{"formula": "a-InGaZnO4 (low density, 4.75 g/cc)", "case": "metal atom (of those within 4 Å) whose 1s level changes most at an O vacancy (charge +2)", "xc": "LAK on r2SCAN geometries", "remark": "such values missed their lab check, which had only other elements; a learned potential made the glass; some sites aren't minima in HSE06; some sites include a lasting rearrangement of the glass", "average absolute ¹¹⁵In quadrupole coupling constant C_Q over 13 sites occupied by In [MHz]": 331, "¹¹⁵In nuclear quadrupole coupling constant C_Q (absolute value, minimum over 13 indium sites) [MHz]": 171, "maximum magnitude of the ¹¹⁵In quadrupolar coupling constant C_Q over 13 In sites [MHz]": 594, "spread (1 s.d.) in the absolute value of the nuclear quadrupole coupling constant C_Q of ¹¹⁵In among 13 sites where the atom is indium [MHz]": 117, "average absolute ¹¹⁵In quadrupole coupling constant C_Q for the 10 sites where In is bonded to 4 O [MHz]": 369, "average absolute ¹¹⁵In quadrupole coupling constant C_Q for the 3 sites where In is bonded to 5 O [MHz]": 205}
{"formula": "amorphous In-Ga-Zn oxide (In:Ga:Zn = 3:1:2)", "case": "metal with a share of the trapped electrons at interstitial H (charge -1; with two electrons trapped on metals)", "xc": "r2SCAN meta-GGA", "remark": "such values missed their lab check, which had only other elements; a learned potential made the glass; most sites may ionize in a larger cell; some sites aren't minima in HSE06; some sites include a lasting rearrangement of the glass; most sites are probably less stable than at charge +1", "average absolute ¹¹⁵In quadrupole coupling constant C_Q for the 6 sites where In is bonded to 5 O [MHz]": 156}